HSE06 gives V2TiSrO8 (C2/m) a closest interatomic contact involving vanadium of 1.635 Å.